Computed values

According to HSE06 + SOC, hafnium pentatelluride (HfTe5) (Cmcm, #63) has a Seebeck coefficient S of the undoped material at 300 K of -88 μV/K.

According to HSE06 + SOC, GaInCu2Se4 (I-42m, #121) has a Seebeck coefficient S of the undoped material at 600 K of -478 μV/K and a Seebeck coefficient S of the undoped material at 900 K of -307 μV/K.

At the HSE06 + SOC level, PtTiSi (F-43m, #216) shows a Seebeck coefficient S of the undoped material at 900 K of -237 μV/K.

According to HSE06 + SOC, beta-ruthenium tetraphosphide has a Seebeck coefficient S of the undoped material at 900 K of 13 μV/K.

At the r²SCAN + SOC level, HgVO3 (P-1) shows an intrinsic S(900 K) along the σ_max axis of 984 μV/K, a Seebeck coeff. (intrinsic, 2nd most conductive direction, 900 K) of -655 μV/K and a zero-doping Seebeck coefficient at 900 K in the third most conductive principal direction of -609 μV/K.

At the r²SCAN + SOC level, ZnAl2B28 (P1) (remark: The undoped crystal's own electrons and holes change the coefficient by 10 μV/K or more up to 10¹⁹ per cm³ at 900 K, and the second set's often at heavier doping and lower temperature too. Those values hang on the gap, and on giving electrons and holes the same relaxation time. r2SCAN usually makes a gap too narrow. HSE06 gives these bands a gap of 1.27 eV) shows an intrinsic S(600 K) along the σ_max axis of 11 μV/K and an intrinsic S(900 K) along the σ_max axis of -3 μV/K.

At the r²SCAN + SOC level, SnAgSeF (P4/nmm, #129) (remark: The undoped crystal's own electrons and holes change the coefficient by 10 μV/K or more up to 10¹⁸ per cm³ at 900 K, and the second set's often at heavier doping and lower temperature too. Those values hang on the gap, and on giving electrons and holes the same relaxation time. r2SCAN usually makes a gap too narrow. HSE06 gives these bands a gap of 1.60 eV) shows a Seebeck coefficient along a at zero doping and T = 900 K of 4 μV/K.

According to r²SCAN + SOC, Y3PO3 (C2/m, #12) has a zero-doping Seebeck coefficient at 900 K in the third most conductive principal direction of -67 μV/K.

At the r²SCAN + SOC level, Mg5BaSi3 (Cmcm, #63) (remark: The undoped crystal's own electrons and holes change the coefficient by 10 μV/K or more up to 10¹⁹ per cm³ at 300 K, up to 10²⁰ at 600 K and up to 10²⁰ at 900 K, and the second set's often at heavier doping and lower temperature too. Those values, of which some even have their sign reversed, hang on the overlap, and on giving electrons and holes the same relaxation time. r2SCAN can close a real gap. HSE06 gives these bands a gap of 0.07 eV) shows a Seebeck coefficient along c at zero doping and T = 900 K of -13 μV/K.

According to HSE06 + SOC, Ba4Si2Te5Se3 (P1, #1) has an intrinsic S(900 K) along the σ_max axis of 436 μV/K, a Seebeck coeff. (intrinsic, 2nd most conductive direction, 900 K) of -890 μV/K and a zero-doping Seebeck coefficient at 900 K in the third most conductive principal direction of 624 μV/K.

According to HSE06 + SOC, Ba2ZnBiP (P21/m) has a Seebeck coefficient S of the undoped material at 300 K of 561 μV/K.

According to r²SCAN + SOC, ordered Sb2Se1.5S1.5 (Pmc2_1, #26) (remark: The undoped crystal's own electrons and holes change the coefficient by 10 μV/K or more up to 10¹⁸ per cm³ at 900 K, and the second set's often at heavier doping and lower temperature too. Those values hang on the gap, and on giving electrons and holes the same relaxation time. r2SCAN usually makes a gap too narrow. HSE06 gives these bands a gap of 1.40 eV) has an intrinsic S_bb(600 K) of 3 μV/K.

At the r²SCAN + SOC level, zirconium diselenide (ZrSe2) (P6_3mc, #186) (remark: The undoped crystal's own electrons and holes change the coefficient by 10 μV/K or more up to 10¹⁸ per cm³ at 600 K and up to 10¹⁹ at 900 K, and the second set's often at heavier doping and lower temperature too. Those values hang on the gap, and on giving electrons and holes the same relaxation time. r2SCAN usually makes a gap too narrow. HSE06 gives these bands a gap of 0.92 eV) shows a Seebeck coefficient along a at zero doping and T = 300 K of -27 μV/K and a Seebeck coefficient along c at zero doping and T = 300 K of 1144 μV/K.

According to HSE06 + SOC, Al2Ca3Si2 (Immm, #71) has a Seebeck coefficient along c at zero doping and T = 300 K of -5 μV/K.

At the HSE06 + SOC level, Bi3SbTe6 (R-3m) shows a Seebeck coefficient S of the undoped material at 900 K of 11 μV/K.

At the r²SCAN + SOC level, iridium diselenide (IrSe2) (Pnma, #62) (remark: The undoped crystal's own electrons and holes change the coefficient by 10 μV/K or more up to 10²¹ per cm³ at 300 K, up to 10²¹ at 600 K and up to 10²¹ at 900 K, and the second set's often at heavier doping and lower temperature too. Those values hang on the overlap, and on giving electrons and holes the same relaxation time. r2SCAN can close a real gap) shows an intrinsic S_bb(300 K) of 9 μV/K and an intrinsic S_bb(600 K) of 0 μV/K.

At the r²SCAN + SOC level, MgSb4Te7 (P-3m1, #164) (remark: The undoped crystal's own electrons and holes change the coefficient by 10 μV/K or more up to 10¹⁸ per cm³ at 300 K, up to 10¹⁹ at 600 K and up to 10²⁰ at 900 K, and the second set's often at heavier doping and lower temperature too. Those values, of which some even have their sign reversed, hang on the gap, and on giving electrons and holes the same relaxation time. r2SCAN can close a real gap. HSE06 gives these bands a gap of 0.12 eV) shows a Seebeck coefficient S of the undoped material at 600 K of -17 μV/K and a Seebeck coefficient S of the undoped material at 900 K of -7 μV/K.

At the r²SCAN + SOC level, PdCs2I2Br4 (I4/mmm, #139) (remark: The undoped crystal's own electrons and holes change the coefficient by 10 μV/K or more up to 10¹⁹ per cm³ at 600 K and up to 10²⁰ at 900 K, and the second set's often at heavier doping and lower temperature too. Those values, of which some even have their sign reversed, hang on the gap, and on giving electrons and holes the same relaxation time. r2SCAN usually makes a gap too narrow. HSE06 gives these bands a gap of 1.02 eV) shows a Seebeck coefficient along a at zero doping and T = 300 K of 143 μV/K.

At the r²SCAN + SOC level, Al2AuAgO4 (P-6m2, #187) (remark: The undoped crystal's own electrons and holes change the coefficient by 10 μV/K or more up to 10¹⁸ per cm³ at 600 K and up to 10¹⁹ at 900 K, and the second set's often at heavier doping and lower temperature too. Those values hang on the gap, and on giving electrons and holes the same relaxation time. r2SCAN usually makes a gap too narrow. HSE06 gives these bands a gap of 1.36 eV) shows a Seebeck coefficient along a at zero doping and T = 300 K of 700 μV/K and a Seebeck coefficient along c at zero doping and T = 300 K of -1126 μV/K.

According to r²SCAN + SOC, TiCu2S3 (C2/m, #12) (remark: The undoped crystal's own electrons and holes change the coefficient by 10 μV/K or more up to 10¹⁹ per cm³ at 600 K and up to 10²⁰ at 900 K, and the second set's often at heavier doping and lower temperature too. Those values hang on the gap, and on giving electrons and holes the same relaxation time. r2SCAN usually makes a gap too narrow) has an intrinsic S(300 K) along the σ_max axis of -43 μV/K, an intrinsic S(900 K) along the σ_max axis of -24 μV/K, a Seebeck coeff. (intrinsic, 2nd most conductive direction, 600 K) of 15 μV/K and a Seebeck coeff. (intrinsic, 2nd most conductive direction, 900 K) of -4 μV/K.

At the r²SCAN + SOC level, Y4C7 (P21/c) (remark: The undoped crystal's own electrons and holes change the coefficient by 10 μV/K or more up to 10¹⁹ per cm³ at 900 K, and the second set's often at heavier doping and lower temperature too. Those values hang on the gap, and on giving electrons and holes the same relaxation time. r2SCAN usually makes a gap too narrow. HSE06 gives these bands a gap of 1.19 eV) shows a zero-doping Seebeck coefficient at 900 K in the third most conductive principal direction of -5 μV/K.

According to r²SCAN + SOC, Nb7LaO12 (P2_1/c, #14) (remark: The undoped crystal's own electrons and holes change the coefficient by 10 μV/K or more up to 10¹⁹ per cm³ at 600 K and up to 10²⁰ at 900 K, and the second set's often at heavier doping and lower temperature too. Those values hang on the gap, and on giving electrons and holes the same relaxation time. r2SCAN usually makes a gap too narrow) has a zero-doping Seebeck coefficient at 300 K in the third most conductive principal direction of -57 μV/K, a zero-doping Seebeck coefficient at 600 K in the third most conductive principal direction of -199 μV/K and a zero-doping Seebeck coefficient at 900 K in the third most conductive principal direction of -142 μV/K.

At the HSE06 + SOC level, alpha-GeSe (Pnma) shows a Seebeck coefficient S of the undoped material at 600 K of -635 μV/K.

According to r²SCAN + SOC, D023 hafnium trialuminide (remark: The undoped crystal's own electrons and holes change the coefficient by 10 μV/K or more up to 10²¹ per cm³ at 300 K, up to 10²¹ at 600 K and up to 10²¹ at 900 K, and the second set's often at heavier doping and lower temperature too. Those values, of which some even have their sign reversed, hang on the overlap, and on giving electrons and holes the same relaxation time) has a Seebeck coefficient S of the undoped material at 600 K of -1 μV/K and a Seebeck coefficient S of the undoped material at 900 K of -3 μV/K.

At the r²SCAN + SOC level, LaTeCl (P4/nmm) (remark: The undoped crystal's own electrons and holes change the coefficient by 10 μV/K or more up to 10¹⁹ per cm³ at 900 K, and the second set's often at heavier doping and lower temperature too. Those values hang on the gap, and on giving electrons and holes the same relaxation time. r2SCAN usually makes a gap too narrow. HSE06 gives these bands a gap of 0.89 eV) shows a Seebeck coefficient S of the undoped material at 300 K of -306 μV/K.

At the HSE06 + SOC level, NbKS2 (P6_3/mmc, #194) shows a Seebeck coefficient S of the undoped material at 600 K of -13 μV/K.

According to HSE06 + SOC, BaSrPdO3 (C2/m) has an intrinsic S(900 K) along the σ_max axis of -807 μV/K, a Seebeck coeff. (intrinsic, 2nd most conductive direction, 900 K) of 155 μV/K and a zero-doping Seebeck coefficient at 900 K in the third most conductive principal direction of -856 μV/K.

According to HSE06 + SOC, Bi4Te3Se3 (Cm) has a Seebeck coefficient S of the undoped material at 900 K of -24 μV/K.

According to r²SCAN + SOC, HfGeTe4 (Cmc21) (remark: The undoped crystal's own electrons and holes change the coefficient by 10 μV/K or more up to 10¹⁸ per cm³ at 600 K and up to 10¹⁹ at 900 K, and the second set's often at heavier doping and lower temperature too. Those values hang on the gap, and on giving electrons and holes the same relaxation time. r2SCAN usually makes a gap too narrow. HSE06 gives these bands a gap of 0.64 eV) has a Seebeck coefficient S of the undoped material at 300 K of 10 μV/K and a Seebeck coefficient S of the undoped material at 900 K of -5 μV/K.

At the r²SCAN + SOC level, GeNb2O6 (Cc, #9) shows a Seebeck coefficient S of the undoped material at 900 K of 139 μV/K.

According to HSE06 + SOC, β-calcium nitride has a Seebeck coefficient S of the undoped material at 900 K of -762 μV/K.

At the HSE06 + SOC level, Ta2FeS6 (Cm, #8) shows an intrinsic S(900 K) along the σ_max axis of -212 μV/K, a Seebeck coeff. (intrinsic, 2nd most conductive direction, 900 K) of -179 μV/K and a zero-doping Seebeck coefficient at 900 K in the third most conductive principal direction of -582 μV/K.